First-principles data

r²SCAN gives the (201) face of orthorhombic Os$_{2}$Ge$_{3}$ in Pbcn a γ$_{surf}$ of 2.02 J/m².
r²SCAN predicts that tetragonal Ag$_{4}$TeSe$_{5}$ in I4/m has a G of 22 GPa and a modulus of elasticity in tension of 60 GPa.
r²SCANh predicts that tetragonal Sc$_{2}$MoO$_{6}$ in P4$_{2}$/mnm has an ion-clamped dielectric constant of 5.20, a lowest Γ-point optical vibrational wavenumber of 35 cm⁻¹ and a max. Gamma-point phonon frequency (incl. LO/TO splitting) of 852 cm⁻¹.
r²SCAN gives hexagonal Hf$_{5}$Ge$_{3}$N in P6$_{3}$/mcm a ρ$_{calc}$ of 12.44 g cm⁻³, an energy relative to the most stable decomposition products of -44 meV per atom, an E$_{coh}$ per atom of 6.42 eV atom⁻¹ and a total DOS at the Fermi energy of 0.32 per eV per atom.